Simulation summary

When ScInN2 (R-3m) (under biaxial strain of +3.6% in the (0001) plane, other dimensions fixed) is calculated with PBEsol (remark: without LO-TO splitting), the top zone-centre optical mode is 525 cm-1.